Simulation summary

Ba2NiTaO6 (barium nickel tantalum oxide) (space group Fm-3m, No. 225)
functional: r2SCAN+U
spectral reflectance R(λ) at 450 nm: 8 %
spectral reflectance R(λ) at 550 nm: 5 %
spectral reflectance R(λ) at 633 nm: 1 %
spectral reflectance R(λ) at 650 nm: 1 %

Ba2CaIn2O6 (barium calcium indium oxide) (space group I4/mmm, No. 139)
functional: r2SCAN meta-GGA
band gap pressure coefficient: 18.6 meV/GPa
calculated band gap volume deformation potential: -1.99 eV
calculated direct-gap volume deformation potential aV: -2.78 eV
bulk modulus: 107 GPa

Ca-Ni-Zn compound Ca2Ni2Zn (space group Immm, No. 71)
functional: r2SCAN meta-GGA
average Bader volume per Ca atom: 14.5 Å^3
average Bader volume per Ni atom: 22.0 Å^3
average Bader volume per Zn atom: 21.5 Å^3

ZrOTe (space group P4/nmm, No. 129)
functional: r2SCAN+rVV10
E_f: -2.4 eV/atom

Sr2Cu3AuAs4 (strontium copper gold arsenide) (space group P-4m2, No. 115)
functional: r2SCAN meta-GGA
EFG tensor eigenvalue Vzz for Sr: 0.53 ×10²¹ V/m²
Sr-site field-gradient asymmetry parameter: 0.31
absolute value of eQV_zz/h at the strontium nucleus: 3.89 MHz
frequency of the uppermost Sr NQR line: 0.643 MHz

Y12Co5In (space group Immm)
functional: r2SCAN meta-GGA
bulk modulus B0: 55 GPa

Zn3P2 (space group Ia-3)
functional: HSE06 hybrid DFT
calculated energy band gap: 1.1 eV
experiment: Zn3P2 (P42/nmc): band gap 1.5 eV

MgPt2In4 (space group R-3m)
functional: r2SCAN meta-GGA
average Bader volume per Mg atom: 8.3 Å^3
average Bader volume per Pt atom: 28.2 Å^3
average Bader volume per In atom: 23.8 Å^3